Simulation summary

Task: estimate the DFT-r2SCAN result for NiRhB(001) surface (C2/m) (without spin polarization).
Answer: work function φ 4.60 eV

Task: estimate the DFT-r2SCAN result for Ti3Sn (Cmcm).
Answer: current spin polarization P (majority minus minority) 0.00 %, lowest intraband plasma frequency over all polarization directions 1.35 eV, largest plasma energy ħω_p along any direction 1.71 eV, product of bulk resistivity and electron mean free path 33.3 10⁻¹⁶ Ω m², best-axis resistivity scaling figure of merit ρ0 × λ 28.5 10⁻¹⁶ Ω m² and resistivity times electron mean free path along the axis where the product is largest 43.0 10⁻¹⁶ Ω m²

Task: estimate the DFT-HSE06 result for CdTe (P63mc).
Answer: largest principal value of the lattice thermal conductivity tensor at room temperature (HSE06, phonon BTE) 5.21 W m-1 K-1

Q: What does DFT-HSE06 give for Ba4Zr3TiO12 (P4/mmm)?
A: The magnetic moment is 0.00 Bohr magnetons per atom.